a-Si3N4 surface at coverages of 4.3 nm⁻² for NH2 and 4.3 nm⁻² for NH, surface N atom (bonded to 3 Si, and to Hf of the adsorbate; 2.1 Å below the adsorbate-free surface's top heavy atom) beside the adsorbed product of the step N-H* + HfCl4 → N-HfCl3* + HCl, coverage 0.86 per nm²; PBEsol ΔSCF on r²SCAN+rVV10 geometries (remark: its lab check passed, but had no case like this; one small patch, and a learned potential made the glass; the surface is metastable, as it has a lower form; the product may have lower forms); N 1s core-level binding energy (CLBE, from the surface's pre-adsorption vacuum level, aligned to one measured peak): 401.80 eV; ΔEB(N 1s) relative to the substrate line: 0.63 eV